{"formula": "amorphous HfO2 with 6.7 F per nm²", "case": "ligand transfer F* + GaCl3 → Cl* + GaFCl2, which hands Cl to a top Hf atom (originally bonded to 5 F and 1 O), 1.19 nm² cell", "xc": "r2SCAN+rVV10", "remark": "one patch of a glass that a learned potential made; the surface is metastable, as it has a lower form", "r(Cl-Hf) at the TS, bond formed [Å]": 2.47, "r(Ga-F) at the TS, bond formed [Å]": 1.84, "gallium-chlorine distance in the transition-state geometry, for the bond that breaks [Å]": 3.13, "fluorine-hafnium distance in the transition-state geometry, for the bond that breaks [Å]": 2.16, "lower bound on the barrier's imaginary frequency along the reaction coordinate at the transition state [1/cm]": 75}